Simulation summary

With rev-vdW-DF2, we obtain for AlI adsorbed on Mo(110) (remark: this method missed its lab check on binding energies) a Gibbs free energy change on adsorption (harmonic) at 200 °C and 10 Pa of -1.98 eV, a Gibbs free energy change on adsorption (harmonic) at 300 °C and 10 Pa of -1.74 eV and a Gibbs free energy change on adsorption (harmonic) at 400 °C and 10 Pa of -1.50 eV. Calculations on AlH3(N(CH3)3) adsorbed on the Ru (0001) facet with r²SCAN+rVV10//rev-vdW-DF2 (remark: the same calculation in rev-vdW-DF2 missed its lab check on binding energies) yield a Gibbs free energy change on adsorption (harmonic) at 200 °C and 10 Pa of -3.41 eV, a Gibbs free energy change on adsorption (harmonic) at 300 °C and 10 Pa of -3.14 eV and a Gibbs free energy change on adsorption (harmonic) at 400 °C and 10 Pa of -2.88 eV. With RPBE//rev-vdW-DF2, we obtain for iodine adatom at the silicon-terminated (112) face of tetragonal MoSi2 (remark: the same calculation in rev-vdW-DF2 missed its lab check on binding energies) a Gibbs free energy change on adsorption (harmonic) at 200 °C and 10 Pa of -1.33 eV, a Gibbs free energy change on adsorption (harmonic) at 300 °C and 10 Pa of -1.13 eV and a Gibbs free energy change on adsorption (harmonic) at 400 °C and 10 Pa of -0.93 eV.